DFT results

compound & space group & system & theory & result & observed \\
\hline
trigonal CaBe$_2$As$_2$ & P-3m1 & - & PET-OMAD-S (machine-learned potential) & C$_{44}$ 37.02 GPa; VRH Poisson's ratio 0.230; longitudinal sound velocity v$_l$ (polycrystalline) 5.812 km/s; isotropic aggregate V$_S$ 3.444 km/s; Debye temperature (elastic) 439.4 K & - \\
cubic aluminum arsenide & - & -2.25% biaxial strain parallel to (001) & GW (G0W0 from PBE) & calculated band gap 1.8 eV & unstrained AlAs (F-43m): band gap 2.23 eV \\